Ru₃Ge (Pm-3m)
functional: r²SCAN
total magnetic moment per atom: 0.88 μB/atom